DFT results

Task: estimate the transition-state theory on optB88-vdW//r²SCAN+rVV10 result for the reaction O-H* + Mo(cht)(CO)3 → O-Mo(CO)3(cht·H)* (Mo(cht)(CO)3 = tricarbonyl(cycloheptatriene)molybdenum) at a full inhibitor layer of (dimethylamino)trimethylsilane (bound by SiMe3(NMe2) + H* → SiC3H9* + C2H7N; 2.8 per nm²), less one molecule per cell, on amorphous SiO2 with 4.1 OH per nm² (1.45 nm² cell, gas at 10 Pa) (remark: not checked against measurements; from a constrained structure, not a true saddle; one patch of a glass that a learned potential made; the product can fall back, so it assumes a further step that takes 1 s; the slab has a lower form; with estimated vibrations).
Answer: lg(r_net / s⁻¹) per site, competing pathways excluded, T = 150 °C -10.2, lg(r_net / s⁻¹) per site, competing pathways excluded, T = 250 °C -11.0 and lg(r_net / s⁻¹) per site, competing pathways excluded, T = 350 °C -11.5